Simulation summary

r²SCAN+rVV10 gives I4/mmm La2BiO2(101) on Fm-3m TiN(100) a work of separation W$_{sep}$ of 0.814 J/m^2, a d$_{min}$ (film–substrate) of 1.90 Å and a Φ(La$_2$BiO$_2$) − Φ(TiN) of -0.755 eV. r²SCAN+rVV10 gives orthorhombic ZrSi(010) on top of rock-salt HoAs(100) a work of separation W$_{sep}$ of 1.25 J/m^2, a d$_{min}$ (film–substrate) of 2.59 Å and a Φ(ZrSi) − Φ(HoAs) of 0.505 eV. r²SCAN+rVV10 predicts that orthorhombic Ca$_3$SiO(001) on top of cubic LaAlO$_3$(110) has a work of separation W$_{sep}$ of 0.976 J/m^2, a d$_{min}$ (film–substrate) of 2.17 Å and a dipole potential step across the interface of -0.520 eV. r²SCAN+rVV10 gives Fm-3m Xe(100) on I-42d CuPN2(101) a work of separation W$_{sep}$ of 0.350 J/m^2, a d$_{min}$ (film–substrate) of 2.65 Å and a dipole potential step across the interface of -0.967 eV. r²SCAN+rVV10 gives tetragonal Mo$_5$Ge$_3$(110) on top of TiSi$_2$(010) (Fddd), lattice match 2 a work of separation W$_{sep}$ of 3.76 J/m^2, a d$_{min}$ (film–substrate) of 2.35 Å and a Φ(Mo$_5$Ge$_3$) − Φ(TiSi$_2$) of 0.245 eV. r²SCAN+rVV10 gives tetragonal Ni$_3$P(100) on top of tetragonal Sr$_2$TiO$_4$(001) (remark: this method failed a lab check: work of separation) a work of separation W$_{sep}$ of 1.47 J/m^2. r²SCAN+rVV10 gives I4/mmm In(110) on Fd-3m ScNi2(100) a work of separation W$_{sep}$ of 2.74 J/m^2, a d$_{min}$ (film–substrate) of 2.56 Å and a Φ(In) − Φ(ScNi$_2$) of -0.176 eV. r²SCAN+rVV10 predicts that rhombohedral RbTbSe$_2$(10$\bar{1}$4) on top of hexagonal MoTe$_2$(0001) has a work of separation W$_{sep}$ of 0.316 J/m^2, a d$_{min}$ (film–substrate) of 3.71 Å and a dipole potential step across the interface of -0.318 eV. r²SCAN+rVV10 predicts that hexagonal Mg(0001) on top of cubic HfW$_2$(111) has a work of separation W$_{sep}$ of 3.68 J/m^2, a d$_{min}$ (film–substrate) of 2.92 Å and a Φ(Mg) − Φ(HfW$_2$) of -1.28 eV. r²SCAN+rVV10 gives orthorhombic FeSe$_2$(010) on top of cuprite Cu$_2$O(110) a work of separation W$_{sep}$ of 0.981 J/m^2, a d$_{min}$ (film–substrate) of 2.24 Å and a dipole potential step across the interface of 0.489 eV. r²SCAN+rVV10 predicts that fcc Ag(100) on top of hexagonal CuScO$_2$(10$\bar{1}$0) (remark: this method failed a lab check: work of separation) has a work of separation W$_{sep}$ of 0.854 J/m^2. r²SCAN+rVV10 gives P21/m HfSe3(101) on F-43m AlAs(100) a work of separation W$_{sep}$ of 0.948 J/m^2, a d$_{min}$ (film–substrate) of 2.43 Å and a dipole potential step across the interface of -0.700 eV.